First-principles data

Compound  Symmetry  Case  Theory  Result
lithium cerium copper phosphide (LiCeCu2P2)  -  (11-20) film, ~8 Å thick, outermost Ce replaced by La  PBEsol  work function 3.22 eV
intermetallic Mg3ZrIr4  P4/mmm  neutral V_Mg (site 3 of 3), 32-atom host supercell  HSE06  density of states within about 0.4 eV of the Fermi level 0.328 states/eV per atom